When a Bi_Te center (site 2 of 2) in orthorhombic ordered CdS0.25Te0.75 (Pmm2, #25) (site fraction 1/12) is calculated with DFT-r2SCAN, the a is 4.495 Å, the cell length b is 9.019 Å, the c-axis lattice parameter is 6.433 Å, the average of the 4 shortest interatomic distances from the doping site is 2.830 Å and the relative change in volume per atom is 0.304 %.
We ran PBEsol+SOC on Sb substituting for Ni in Ni (Fm-3m) (1 in 27) (remark: doubtful) and found that its total magnetic moment per cell is 13.49 μ_B.
When the rhombohedral Nb2W5(0001) surface (R-3m, #166) (19.3 Å slab) is calculated with r2SCAN+SOC, the E_vac − E_F is 4.28 eV.
We ran HISS on the tetragonal MnCo4Ge6(001) surface (I-42m, #121) (8.5 Å slab) (remark: doubtful: it includes the strain energy of another functional's geometry) and found that its surface formation energy is 1.20 J/m².